First-principles data

| formula | symmetry | case | functional | mean electron mass [m_e] | expt. |
|---|---|---|---|---|---|
| LiNbPtZn | F-43m | - | N12 | 0.21 | - |
| hexagonal WO3 | P6/mmm | -1% biaxial strain in the (11-20) plane | HSE06 | 0.28 | unstrained WO3 (P21/c): electron mass 0.9 m_e (298 K, approximate value) |